Task: estimate the PBEsol result for W$_{2}$Ca$_{6}$N$_{6}$O (R$\bar{3}$) (at p = 9 GPa).
Answer: volume per atom 14.5 Å3/atom